Computed values

Calculations on the reaction SiH3OH* → SiH3* + OH* on Mo(111) with RPBE//rev-vdW-DF2 (remark: not checked against measurements) yield a reaction energy with each species adsorbed separately of -1.35 eV.